DFT results

Task: estimate the PBEsol result for Si: the Si(001) surface with 1 N, 3 P and 2 H added, and 3 Si removed, structure 3996a7.
Answer: relative energy (starting structure = 0) 0.11 eV